Computed values

Within PBEsol ΔSCF on HSE06 geometries, an O atom (bonded to 2 Si at 1.60 to 1.66 Å with an angle of 134°; 3.4 Å from the defect's centre; 1.5 Å into the amorphous SiO2 from the interface) at a Ge dangling bond (backed by two Ge and one Si) (charge -1; 0.3 Å into the Si0.25Ge0.75 from the interface) in a stack of SiO2 on fully relaxed (001) Si0.25Ge0.75 (remark: atoms' shifts narrowly missed their lab check; one small model of the interface; the alloy is an ordered stand-in) is found to have an O 1s core-electron binding energy shift (ΔCEBE), zeroed at the interior average of the amorphous SiO2 film without the defect of -1.43 eV, an initial-state contribution to the O 1s core-level shift relative to the mean line position inside defect-free amorphous SiO2 of -0.69 eV and a screening contribution to the O 1s binding-energy shift with respect to the average inside the a-SiO2 without the defect of -0.74 eV. Within LDA, a 4-layer stack of MoSi2N4 in AbBcBbA BcCaCcB CaAbAaC BcCaCcB stacking (sites labeled bottom to top, uppercase for anions and lowercase for cations) (remark: not checked against measurements) is found to have an a (constrained to the monolayer lattice constant a_ML) of 2.878 Å, an electrostatic potential offset between vacuum plateaus (top minus bottom) of 136.4 mV and an out-of-plane 2D polarisation (positive upwards) of 1.208 pC/m. Within r2SCAN ΔSCF on r2SCAN+rVV10 geometries, an O atom (in CH2O; bonded to C, and to 2 Ir of the surface) of the adsorbed product of the step OMe* → H2C=O* + H* (earlier: OMe is adsorbed alone) on pristine iridium (111) substrate (adsorption density 0.98 nm⁻²) (remark: not checked against measurements; the product may have lower forms) is found to have a core-level O 1s binding-energy shift (relative to O bonded to H and C in gaseous MeOH, after adding the adsorbate-free surface's work function) of -3.07 eV, an initial-state part of the O 1s shift (relative to O bonded to H and C in gaseous MeOH, after adding the adsorbate-free surface's work function) of 2.35 eV and a final-state (screening) part of the O 1s shift (relative to O bonded to H and C in gaseous MeOH, after adding the adsorbate-free surface's work function) of -5.42 eV. an O vacancy with added NH near the interface of monoclinic HfO2(001) on amorphous SiO2 (6.2 Å deep in a-SiO2, measured from interface 1) was studied in HSE06 (remark: one site in one model), where its spin-only total magnetic moment of the supercell, charge state +1 equals 1 μ_B and its largest atomic Hirshfeld spin population, on N, charge state +1 equals 0.70 μ_B. a lone Co adatom on the Sb-alloyed Ru(0001) surface, with Sb in 25% of top-layer sites was studied in GGA-PBEsol (remark: the same calculation in r2SCAN+rVV10 missed its lab check on metal adatoms; the added element's arrangement is assumed), where its adatom adsorption energy E_ads (gas-phase atom as zero, negative if bound) equals -4.295 eV. Within DD-PBE0 on HSE06 geometries, Ga at the Zr position paired with Ti at the Zr position in monoclinic zirconium oxide in P21/c (charge 0, spin 1/2, about C1 symmetry, nucleus: O with 1 Ti at 2.08 Å and 3 Zr at 2.19 to 2.38 Å, 2.47 Å from the atom with the most spin) (remark: a lower, rearranged state exists) is found to have an isotropic ¹⁷O hyperfine constant A_iso of -21.1 MHz, an anisotropic part b of the ¹⁷O hyperfine interaction (A∥ = a_iso + 2b) of -13.0 MHz and a N↑ − N↓ in the atom's Voronoi cell of 0.075 electrons. Within GGA-PBEsol, W on In's site in wurtzite InN in P63mc (charge +3) (remark: from a small supercell, whose images affect the defect strongly) is found to have a nearest-neighbor W–N distance of 1.89 Å and a W–N distance (2nd to 4th nearest N atoms) of 1.90 Å. An O atom (bonded to 1 In and 2 Ga; 2.72 Å from the defect) at an O vacancy holding two H (charge +2; as one H on metal and a hydroxyl; the missing O was bonded to 3 Ga; nearest metals Ga at 1.8 Å, Ga at 2.3 Å, Ga at 2.7 Å, Ga at 3.0 Å and Ga at 3.0 Å) in indium gallium oxide (amorphous, 1 In per 2 Ga) was studied in r²SCAN (remark: not checked against measurements; a learned potential made the glass; without the cell's charged background, about 0.2 eV higher per unit of positive charge; with the core hole its sign may differ), where its initial-state contribution to the O 1s binding energy shift from the average over O atoms in the defect-free film equals 0.14 eV and its initial-state O 1s core-level binding energy shift relative to the same atom in the defect-free structure equals 0.06 eV. A Ge atom (in Cl3Ge; bonded to 3 Cl, and to Si of the surface) of reacted GeCl4 (split into Cl3Ge (on Si) and Cl (on Si)) on OH/H-terminated Si(100)-(2×1) (one of each per dimer, all OH on the same side of the dimer row) (adsorption density 0.85 nm⁻²) was studied in HSE06 ΔSCF on r2SCAN+rVV10 geometries (remark: its lab check passed, but had no case like this; the surface is metastable, as it has a lower form; includes a rearrangement of the slab; a 3p hole stands in for the 3d one; other products may be lower), where its BE(Ge 3d5/2) relative to E_vac of the surface prior to adsorption (single-line experimental calibration) equals 36.19 eV. Within r2SCAN+rVV10 on rev-vdW-DF2 geometries, an ordered monolayer of the alkyne C6H10 (R-C≡CH → RCC* + ½ H2, R = butyl) on pristine (110) facet of Ta (4.35 molecules/nm², 1 per cell) (remark: not checked against measurements) is found to have an energy of reaction per attached molecule starting from the unfunctionalised substrate and the gas (negative if downhill) of -4.64 eV and a work function of the surface without the monolayer of 5.01 eV. Within PBE0-D3(BJ)//ωB97X-D3(BJ), the ligand-exchange pathway from TaH2Br3 + AlH3 to TaH3Br2 + AlH2Br in the gas phase (remark: not checked against measurements) is found to have an enthalpy of the singlet transition state for step 1 of 2 relative to the separated reactants at 298 K of -121.5 kJ/mol. Ti2N in P42/mnm (anti-rutile-type structure, in tension along [001], other stresses relaxed) was studied in r²SCAN, where its ε_trans along [100] at ε_axial = +1% equals -0.2 %, its ε_trans along [100] at ε_axial = +2.5% equals -0.5 %, its ε_trans along [100] at ε_axial = +5% equals -1.0 %, its ε_trans along [100] at ε_axial = +7.5% equals -1.5 %, its ε_trans along [100] at ε_axial = +10% equals -2.0 % and its ε_trans along [100] at ε_axial = +12.5% equals -2.6 %.